Computed values

Task: estimate the ωB97X-D3(BJ) result for gaseous NbF5⁺ (doublet, cation of: niobium pentafluoride).
Answer: shortest Nb–F bond length (central atom to ligand) 1.784 Å, center-to-ligand d$_{max}$(Nb–F) 2.650 Å, smallest F–Nb–F bond angle 71 ° and widest F–Nb–F angle 177 °